{"compound": "K2Ga2S2TeSe", "space_group": "Pm", "method": "PBEsol0", "calculated direct band gap [eV]": 2.636}
{"compound": "LaY2LuO6", "space_group": "P3m1", "system": "-0.5% biaxial strain in the (0001) plane", "method": "HSE06", "V/N [Å³ per atom]": 13.9}